{"formula": "Ti2AlC MAX phase", "sg": "No. 194", "case": "under 3 GPa", "xc": "GGA-PBE", "atomic volume [Å^3/atom]": 13.7}